Computed values

nitrided SiO2 film on the polar 4H-SiC surfaces, O vacancy with added H (charge 0; spin moment 1 μB; 1.6 Å into the amorphous SiO2 from the interface at the Si face (0001) of 4H-SiC; nearest its centre are Si at 0.7 Å, O at 1.5 Å and O at 1.5 Å) in a stack
functional: PBEsol on HSE06 geometries
remark: atoms' shifts narrowly missed their lab check; one small model of the interface; a lower structure may be missing
initial-state Si 2p XPS shift produced by the defect at a single atomic site 4.7 Å from its center: 0.01 eV
initial-state O 1s XPS shift produced by the defect at a single atomic site 4.9 Å from its center: 0.03 eV
initial-state C 1s XPS shift produced by the defect at a single atomic site 4.9 Å from its center: 0.04 eV
initial-state O 1s XPS shift produced by the defect at a single atomic site 5.2 Å from its center: 0.05 eV

SiO2/Si3N4 stack, Si dangling bond (backed by two N and one O) with added O (charge 0; spin moment 1 μB; at the interface; nearest its centre are O at 0.8 Å, Si at 0.8 Å and N at 2.1 Å) in a stack
functional: PBEsol on HSE06 geometries
remark: atoms' shifts narrowly missed their lab check; one small model of the interface; a lower structure may be missing
initial-state Si 2p XPS shift produced by the defect at a single atomic site 0.8 Å from its center: -0.16 eV
initial-state N 1s XPS shift produced by the defect at a single atomic site 2.1 Å from its center: 0.41 eV
initial-state O 1s XPS shift produced by the defect at a single atomic site 2.1 Å from its center: -0.08 eV
initial-state N 1s XPS shift produced by the defect at a single atomic site 2.2 Å from its center: -0.07 eV
initial-state Si 2p XPS shift produced by the defect at a single atomic site 2.7 Å from its center: 0.10 eV
initial-state O 1s XPS shift produced by the defect at a single atomic site 2.8 Å from its center: -0.17 eV

nitrided SiO2 on Si0.75Ge0.25(110) strained to Si, Si dangling bond (backed by two Si and one Ge) (charge -1; 0.6 Å into the Si0.75Ge0.25 from the interface; nearest its centre are Si at 0.0 Å, Si at 2.4 Å and Si at 2.4 Å) in a stack
functional: PBEsol on HSE06 geometries
remark: atoms' shifts narrowly missed their lab check; one small model of the interface
initial-state Si 2p XPS shift produced by the defect at a single atomic site 0.0 Å from its center: -1.00 eV
defect-induced initial-state Si 2p binding-energy shift averaged over 2 atoms 2.4 Å from the defect center: -0.52 eV
initial-state Ge 2p XPS shift produced by the defect at a single atomic site 2.4 Å from its center: -0.50 eV
initial-state O 1s XPS shift produced by the defect at a single atomic site 3.2 Å from its center: -0.44 eV
initial-state O 1s XPS shift produced by the defect at a single atomic site 3.4 Å from its center: -0.46 eV
initial-state O 1s XPS shift produced by the defect at a single atomic site 3.5 Å from its center: -0.34 eV

HfO2/SiO2 on Si0.75Ge0.25(001) strained to Si, C on Si's site with added H (charge -1; 3.0 Å into the Si0.75Ge0.25 from the Si0.75Ge0.25/SiO2 interface at the channel's upper face; nearest its centre are C at 0.6 Å, H at 0.6 Å and Si at 2.1 Å) in a stack
functional: PBEsol on HSE06 geometries
remark: atoms' shifts narrowly missed their lab check; one small model of the interface; the alloy is an ordered stand-in
initial-state Si 2p XPS shift produced by the defect at a single atomic site 4.2 Å from its center: -0.43 eV
initial-state Ge 2p XPS shift produced by the defect at a single atomic site 4.4 Å from its center: -0.35 eV

HfO2/SiO2/(001) Si heterostructure, interstitial H (charge +1; 0.9 Å into the Si from the Si/SiO2 interface at the channel's upper face; nearest its centre are H at 0.0 Å, Si at 1.6 Å and Si at 1.6 Å) in a stack
functional: PBEsol on HSE06 geometries
remark: atoms' shifts narrowly missed their lab check; one small model of the interface
defect-induced initial-state Si 2p binding-energy shift averaged over 2 atoms 1.6 Å from the defect center: 1.05 eV
initial-state O 1s XPS shift produced by the defect at a single atomic site 2.4 Å from its center: 0.78 eV
initial-state O 1s XPS shift produced by the defect at a single atomic site 2.5 Å from its center: 0.81 eV
defect-induced initial-state Si 2p binding-energy shift averaged over 2 atoms 3.1 Å from the defect center: 0.33 eV
defect-induced Si 2p core-level binding energy shift (initial-state approximation, single atom at 3.2 Å from the defect centre, lower-valued of 2 groups there): 0.39 eV

simulation model 2 of a non-crystalline SiO2 layer over non-crystalline InGaZnO4, O vacancy with added N (charge -1; 1.7 Å into the amorphous SiO2 from the interface; nearest its centre are N at 0.0 Å, Si at 1.7 Å and Si at 1.7 Å) in a stack
functional: PBEsol on HSE06 geometries
remark: atoms' shifts narrowly missed their lab check; one small model of the interface
initial-state Si 2p XPS shift produced by the defect at a single atomic site 3.4 Å from its center: -0.14 eV
initial-state Si 2p XPS shift produced by the defect at a single atomic site 3.7 Å from its center: -0.07 eV
initial-state Si 2p XPS shift produced by the defect at a single atomic site 4.0 Å from its center: -0.12 eV

Si3N4 film on the Si(001) substrate, Si vacancy (charge -1; spin moment 1 μB; 3.8 Å into the Si from the interface; nearest its centre are Si at 2.1 Å, Si at 2.2 Å and Si at 2.3 Å) in a stack
functional: PBEsol on HSE06 geometries
remark: atoms' shifts narrowly missed their lab check; one small model of the interface; atoms move off their sites
initial-state Si 2p XPS shift produced by the defect at a single atomic site 2.1 Å from its center: -0.49 eV
initial-state Si 2p XPS shift produced by the defect at a single atomic site 2.2 Å from its center: -0.38 eV
initial-state Si 2p XPS shift produced by the defect at a single atomic site 2.3 Å from its center: -0.04 eV
initial-state Si 2p XPS shift produced by the defect at a single atomic site 2.6 Å from its center: 0.48 eV
initial-state Si 2p XPS shift produced by the defect at a single atomic site 3.4 Å from its center: -0.01 eV
defect-induced Si 2p core-level binding energy shift (initial-state approximation, single atom at 3.6 Å from the defect centre, lower-valued of 2 groups there): -0.52 eV